Computed values

[B2GP-PLYP-D3(BJ)//ωB97X-D3(BJ)] the gas-phase dissociative ionization e⁻ + TaCl5(SMe2) → TaCl5 + Me2S⁺ + 2 e⁻ (remark: not checked against measurements): 0 K thermochemical threshold energy = 9.61 eV
[r²SCAN + Landauer transport] Sn impurity at the hcp Ru (10-11)[1-210] symmetric tilt GB, sitting substitutionally on Ru positions, solute excess counted as 2.53 solute atoms per nm² (remark: this method missed its lab check on pure metals' clean boundaries; may not be converged): impurity-induced excess boundary resistance (resistance × area) = 0.32 fΩ m², specific resistance = 0.604 fΩ m², mean electron reflection probability = 49.5 %, specific Landauer conductance (per unit area) = 0.8199 ×10¹⁵ S/m²
[r²SCAN on r²SCAN+rVV10 geometries] OH-terminated m-HfO2(-111) (terminal OH: 2.3 nm⁻², bridging OH: 2.3 nm⁻²), surface O atom (bonded to 3 Hf, and to Hf of the adsorbate; 1.3 Å below the adsorbate-free surface's top heavy atom) beside the adsorbed product of the step O-Hf(NEt2)3* + H2O → O-Hf(NEt2)2(OH)* + HNEt2 (earlier: Hf(NEt2)4 binds at O-H and loses NEt2 as HNEt2), adsorbate coverage of 0.76 per nm² (remark: the product may have lower forms): ground-state Bader charge of O = -1.36 e, Bader charge on core-ionised O, counting the hole's positive charge = -0.83 e
[DFT-HSE06] Fe-doped wurtzite AlN with Fe on 16.7% of cation sites, zero external stress, random alloy modelled by one Al40Fe8N48 SQS (remark: an electronic state is unsure): static dielectric constant perpendicular to c at fixed strain = 8.56, static dielectric constant parallel to c at constant strain, ε_∥^S = 10.16
[transition-state theory on optB88-vdW//r²SCAN+rVV10] α-cristobalite SiO2(101) surface with a single-silanol density of 4.9 nm⁻², reaction O-[C3H9Si]* + MoO2Cl2 → O-MoOCl2(O[C3H9Si])* at a full inhibitor layer of (dimethylamino)trimethylsilane (bound by SiMe3(NMe2) + H* → SiC3H9* + C2H7N; 2.5 per nm²), surface cell area 1.63 nm², p = 10 Pa (remark: not checked against measurements; the product can fall back, so it assumes a further step that takes 1 s; with estimated vibrations): log10 of net reaction events per site per second at 250 °C, disregarding competing reactions = -15.8, log10 of net reaction events per site per second at 400 °C, disregarding competing reactions = -12.7, log10 of net reaction events per site per second at 550 °C, disregarding competing reactions = -11.7
[ωB97M-V//r²SCAN+rVV10] a-Si3N4 surface bearing 4.3 NH2 groups and 4.3 NH groups per nm², butanoic acid adsorbed, 1.16 nm² surface unit cell (remark: not checked against measurements; one patch of a glass that a learned potential made; the slab has a lower form): molecular E_ads, negative for exothermic adsorption = -1.08 eV
[LAK on r²SCAN geometries] amorphous In-Ga-Zn oxide (In:Ga:Zn = 4:2:3), O atom (bonded to 1 In, 1 Ga and 2 Zn; 3.52 Å from the defect) at an O vacancy (charge +2; the missing O was bonded to 3 In and 1 Ga; nearest metals In at 2.0 Å, In at 2.4 Å, In at 2.7 Å, Ga at 2.9 Å and In at 3.2 Å) (remark: such values missed their lab check; a learned potential made the glass): ¹⁷O C_Q = -2.74 MHz
[DD-PBE0 on r²SCAN+rVV10 geometries] rutile-type TiO2 with 2 substitutional Y on the Ti sublattice and 1 vacancy on the O sublattice per 8-formula-unit cell, lowest-energy config. found, fully strained (101) epi film on SnO2, SG P1 (remark: not checked against measurements): calculated E_gap = 4.24 eV
[harmonic transition-state theory on optB88-vdW//rev-vdW-DF2] *CHNH → *CNH + *H over Ni(111) (remark: the same calculation in rev-vdW-DF2 missed its lab check on barriers): log₁₀ of the forward rate constant k_f (s⁻¹) at 200 °C = 6.6, log₁₀ of the forward rate constant k_f (s⁻¹) at 300 °C = 7.9, log₁₀ of the forward rate constant k_f (s⁻¹) at 400 °C = 8.8, 300 °C reverse rate constant per site at unit coverages, log10(k/s⁻¹) = 3.8
[binary-encounter-Bethe (BEB) theory on Hartree-Fock orbitals with an ωB97M-V threshold] gaseous CF3CH2OH, name: 2,2,2-trifluoroethanol (remark: not checked against measurements): total cross section for ionization by electron impact at 100 eV = 8.00 Å², total cross section for ionization by electron impact at 200 eV = 7.31 Å², total cross section for ionization by electron impact at 500 eV = 4.80 Å², total cross section for ionization by electron impact at 1000 eV = 3.05 Å²
[r²SCAN+rVV10] Gd-doped wurtzite GaN with Gd on 8.33% of cation sites, (0001) film, ε_xx = ε_yy = -3%, single SQS cell (Ga44Gd4N48), single ferroelectric domain (remark: this method missed its lab check): d33,f (clamped film, out-of-plane) = 1.33 pm/V
[transition-state theory on rev-vdW-DF2//r²SCAN+rVV10] clean Si(001)-2×1, reaction SiH3CH3(g) → SiH2CH3* + H* (dissociative adsorption) at neighbouring atoms of two dimers in one row (bare Ge and bare Ge), 2.36 nm² cell (remark: r2SCAN+rVV10 missed its lab check on barriers; a state with two lone dangling bonds may have a lower, spin-polarized form): log10 of the reaction rate per free site in s⁻¹ from the gas at 1 Torr and 400 °C = 0.4, log10 of the reaction rate per free site in s⁻¹ from the gas at 1 Torr and 600 °C = 0.8, log10 of the reaction rate per free site in s⁻¹ from the gas at 1 Torr and 800 °C = 1.1, log10 of the reaction rate per free site in s⁻¹ from the gas at 1 Torr and 1000 °C = 1.3, log10 of the rate constant in s⁻¹ from the adsorbed state at 400 °C = 7.7, log10 of the rate constant in s⁻¹ from the adsorbed state at 600 °C = 8.7
[r²SCAN+rVV10//rev-vdW-DF2] elementary step RhH* → Rh* + H* on the (110) surface of RhAl with mixed Al/Rh termination (remark: this method puts whole depositions too far uphill): reaction energy E_rxn, non-interacting separate adsorbates = -0.03 eV
[PBEsol ΔSCF on r²SCAN+rVV10 geometries] gaseous 2,2,2-trifluoroethanol (CF3CH2OH), O atom (bonded to H and C), isolated molecule: O 1s core ionization energy (vacuum-level reference, calibrated using one measured peak) = 539.89 eV, ΔBE(O 1s) vs. gas-phase H2O (reference O bonded to 2 H) = -0.01 eV
[rev-vdW-DF2//r²SCAN+rVV10] otherwise H-covered Si(001)-2×1, reaction SiCl4(g) → SiCl3* + Cl* (dissociative adsorption) at the two atoms of one dimer (bare Si and bare Si), 2.36 nm² cell (remark: r2SCAN+rVV10 missed its lab check on barriers): activation energy with respect to the adsorbed reactant = 0.31 eV, saddle-point energy relative to the separated reactants = -0.07 eV, barrier for the reverse reaction = 2.40 eV, overall reaction barrier, maximum energy rise from any state to a subsequent state = 0.31 eV
[DFT (LDA)] Al–Ce co-doped polar o-phase ZrO2 (Pca2_1) with Al on 6.25% and Ce on 3.12% of cation sites, compensated by vacancies on 1.56% of O sites, zero external stress, random alloy modelled by one Zr29Al2CeO63 SQS (remark: not checked against measurements): polycrystalline bulk modulus in the Hill approximation = 212 GPa, polycrystalline shear modulus in the Hill approximation = 93 GPa
[DFT-r2SCAN] a-InGaZnO4 cooled at a rate of 270 × 10¹² K/s, Zn atom (bonded to 4 O; 2.74 Å from the defect) at an O vacancy (charge +2; the missing O was bonded to 1 In, 1 Ga and 2 Zn; nearest metals Ga at 2.2 Å, In at 2.4 Å, Zn at 2.7 Å, Zn at 2.9 Å and Ga at 3.3 Å) (remark: not checked against measurements; a learned potential made the glass; without the cell's charged background, about 0.2 eV higher per unit of positive charge; with the core hole its sign may differ): Zn 1s binding energy shift in the initial-state approximation, relative to the Zn mean in the pristine film = 0.57 eV, initial-state zinc 1s core-electron binding energy minus that of the same atom without the defect = 0.20 eV
[DFT-PBEsol] cubic rocksalt (B1) GaN with zinc and niobium substituting 8.33% and 4.17% of the cations, respectively, zero external stress, random alloy modelled by one Ga42Zn4Nb2N48 SQS (remark: not checked against measurements): a-axis lattice parameter = 4.245 Å
[r²SCAN on HSE06 geometries] ordered Hf0.5Zr0.5O2 [Pc, No. 7], titanium atom occupying a hafnium lattice site (Ti(Hf)), polar orthorhombic phase, Hf and Zr in alternate (001) planes, charge -1, spin 1/2, about C1 symmetry, nucleus: Zr with 7 O at 2.05 to 2.25 Å, 3.42 Å from the atom with the most spin (remark: hardly checked against measurements for such a metal; the isotropic part is numerically unsure by about 3 MHz; the isotropic part lacks core polarization; in a test radical the isotropic part was over 25% off the all-electron value): isotropic hyperfine parameter a for zirconium-91 = -4.38 MHz
[optB88-vdW//rev-vdW-DF2] fragmentation of adsorbed Al(C2H5)I2 into AlI2 and C2H5 adspecies on Al-terminated Al3Ti(110) (remark: the same calculation in rev-vdW-DF2 missed its lab check): barrier height from the adsorbed reactant to the transition state = 0.36 eV, transition-state energy referenced to the vapour-phase reactant = -1.70 eV
[DFT-r2SCAN] Ta [Im-3m, No. 229], under uniaxial strain perpendicular to (100), in-plane lattice parameters fixed: true stress σ at a tensile strain of 18% = 28.3 GPa
[PBE0-D3(BJ)//ωB97X-D3(BJ)] protonolysis reaction TiBr4 + CH3CH(CH3)OH → Ti(CH3CH(CH3)O)Br3 + HBr in the gas phase (remark: the same calculation in ωB97M-V missed its lab check on transition metals' reaction enthalpies): H(products) − H(reactants) at 298 K = -23.7 kJ/mol
[DFT-r2SCAN] non-crystalline In–Ga–Zn oxide with [In]:[Ga]:[Zn] = 3:2:1, In atom (neighbours O at 2.06, 2.10, 2.11, 2.14 and 2.24 Å; nearest metal Ga at 2.98 Å; 6.04 Å from the defect) at an O vacancy holding one H (charge 0; as H on metal; the missing O was bonded to 2 In, 1 Ga and 1 Zn; nearest metals Ga at 1.9 Å, In at 2.4 Å, Zn at 2.5 Å, In at 2.6 Å and In at 3.6 Å) (remark: a learned potential made the glass; it may ionize in a larger cell; this form is never the stable one in HSE06): l = 0 component of the spin population in the atom's PAW augmentation sphere = 0.002 electrons, spin-up minus spin-down p occupancy of the atom's PAW sphere = 0.000 electrons, d component of the site-projected spin magnetisation (PAW sphere) = 0.000 electrons
[r²SCAN + SOC] RuSiTi [Ima2, No. 46], r²SCAN meta-GGA geometry, axes labelled b, a, c from longest to shortest: Fermi velocity averaged over the Fermi surface = 2.82 ×10⁵ m/s
[DFT-r2SCAN] non-crystalline In–Ga–Zn oxide with [In]:[Ga]:[Zn] = 1:2:1, O atom (bonded to 1 In, 1 Ga and 2 Zn; 3.93 Å from the defect) at interstitial H (charge -1; as H on metal; nearest metals Ga at 1.7 Å, Zn at 1.7 Å, Ga at 2.5 Å, Zn at 2.7 Å and Ga at 3.0 Å) (remark: such values missed their lab check; a learned potential made the glass; usually not the lowest form at this charge; includes a lasting rearrangement of the glass): ¹⁷O C_Q = 3.03 MHz, η_Q = 0.74
[vdW-DF2] BCl3 adsorbed on bare CoSi2(111), ending in a Si-Co-Si trilayer, coverage 0.91 per nm², reacted: split into BCl2 (on Co and Si) and Cl (on Co and Si), 1 B-Cl bond opened (remark: not checked against measurements; other products may be lower): E_ads for reactive adsorption from the gas phase (negative if exothermic) = -0.22 eV
[DFT-r2SCAN] Al2Cu [I4/mcm, No. 140], zinc atom occupying a copper lattice site (Zn(Cu)), Δμ_i ≤ 0 and vacancy E_f ≥ 0 as the only bounds on the rich limits, no limits from other compounds (remark: not checked against measurements): defect formation energy of dissolved Zn, Cu-rich chemical potentials, bulk Zn reference = 0.61 eV, defect formation energy of dissolved Zn, Al-rich chemical potentials, bulk Zn reference = 0.13 eV
[transition-state theory on optB88-vdW//r²SCAN+rVV10] bare TiN(100), reaction [C6H6N]* + SiH2I2 → I* + [C6H6N]SiH2I* at a full inhibitor layer of aniline (bound by aniline → C6H6N* + ½ H2; 4.5 per nm²), less one molecule per cell,, 1.78 nm² cell, gas at 10 Pa (remark: not checked against measurements; a product has no bond to the surface, and might desorb; other bonds change too; the product can fall back, so it assumes a further step that takes 1 s; with estimated vibrations): log10 of net reaction events per site per second at 250 °C, disregarding competing reactions = -8.0, log10 of net reaction events per site per second at 400 °C, disregarding competing reactions = -9.1, log10 of net reaction events per site per second at 550 °C, disregarding competing reactions = -9.8
[r²SCAN+rVV10] wurtzite AlN(0001) thin-film capacitor with its top and bottom Mo(110) electrodes shorted together, 12 cation planes thick, bcc Mo strained to fit the film, abrupt single-domain model, planes counted from the interface that the polarization points away from (remark: not checked against measurements): cation–anion polar displacement along the film normal in cation plane 1 = 0.60 Å, cation–anion polar displacement along the film normal in cation plane 2 = 0.59 Å, cation–anion polar displacement along the film normal in cation plane 3 = 0.59 Å, cation–anion polar displacement along the film normal in cation plane 4 = 0.59 Å, cation–anion polar displacement along the film normal in cation plane 5 = 0.59 Å, cation–anion polar displacement along the film normal in cation plane 6 = 0.60 Å
[a collision-limit estimate on r²SCAN-D4//PBE0-D3(BJ)] the gas-phase reaction InMe2(OSiMe3) → InMe2 + OSiMe3 (remark: not checked against measurements): upper bound on log10(k∞/s⁻¹) at 200 °C = -23.6, upper bound on log10(k∞/s⁻¹) at 300 °C = -16.0, upper bound on log10(k∞/s⁻¹) at 400 °C = -10.8
[r²SCAN+rVV10] Si32C16O48H32 model of organosilicate glass (SiCOH) in which one bridge in four is CH2, reaction Si-C + HCl → Si-Cl + H-C of one molecule with one Si-C bond, a single 1.87 Å bond, picked for its low TS energy, between the attacked Si (bound to 2 O, 2 C) and the leaving C (bound to 2 H, 2 Si, angles to the bond 109°, 110°, 111°) (remark: this method missed its lab check on reaction energies; the glass is a bond-switching model): reaction free energy ΔG (T = 25 °C, p = 1 bar for each gas) = 0.53 eV, reaction free energy ΔG (T = 400 °C, p = 1 bar for each gas) = 1.10 eV, reaction free energy ΔG (T = 900 °C, p = 1 bar for each gas) = 1.84 eV
[r²SCAN with HSE06 band edges] monoclinic O2Zr, cobalt interstitial (Co(i)) (remark: a lower state may be missing; less sure for a partly filled d or f shell; the host's gap may be too narrow): E(3+/2+) - E_VBM = 1.36 eV, E_CBM - E(3+/2+) = 3.84 eV, E(2+/1+) - E_VBM = 3.06 eV, E_CBM - E(2+/1+) = 2.14 eV, E(1+/0) - E_VBM = 4.00 eV, E_CBM - E(1+/0) = 1.21 eV